DFT results

| Crystal | Symmetry | Case | Functional | (0001) out-of-plane strain [%] |
|---|---|---|---|---|
| ordered Mg$_{0.25}$Cd$_{0.25}$Zn$_{0.5}$S | P3m1, trigonal | -2% (0001) biaxial strain | r²SCAN | 1.445 |
| selenium | P3$_1$21, trigonal | +2% (0001) biaxial strain | PBE+D3(BJ) | -1.038 |
| Mo$_2$Nb$_3$ZrN$_6$ | P3m1, trigonal | -1.2% (0001) biaxial strain | PBE | 0.570 |
| SnSSe | P-3m1, trigonal | -1.6% (0001) biaxial strain | PBE+D3(BJ) | 1.517 |
| Cd3Be3SSe5 | P3m1 | -1.5% biaxial strain in the (0001) plane | PBE | 0.785 |
| InGa3Se3S | P3m1 | +1% biaxial strain in the (0001) plane | PBE+D3(BJ) | -0.675 |
| RuFe3Si4 | R3 | -0.5% biaxial strain in the (0001) plane | PBEsol | 0.321 |
| VHfS$_4$ | P-6m2, hexagonal | -0.8% (0001) biaxial strain | PBE+D3(BJ) | 0.357 |
| ordered Mg$_{0.5}$Zn$_{0.5}$O | P3m1, trigonal | -2% (0001) biaxial strain | LDA | 2.205 |
| ordered K$_{1.5}$Na$_{0.5}$TeO$_3$ | P-3, trigonal | -3.6% (0001) biaxial strain | PBEsol | 1.242 |
| Mo$_3$WTa$_3$ | R3m, rhombohedral | -2.25% (0001) biaxial strain | PBEsol | 2.740 |
| Pt$_3$Ru$_5$ | P-6m2, hexagonal | -1% (0001) biaxial strain | r²SCAN | 0.801 |